Calculated properties

DFT-r2SCAN predicts that Nb10Ga3Sn3 in Fmm2 has an absorptive part of the interband relative permittivity at 0.5 eV of 69, an absorptive part of the interband relative permittivity at 0.75 eV of 46, an absorptive part of the interband relative permittivity at 1 eV of 35, an absorptive part of the interband relative permittivity at 1.25 eV of 30, an absorptive part of the interband relative permittivity at 1.5 eV of 28 and an absorptive part of the interband relative permittivity at 2 eV of 22.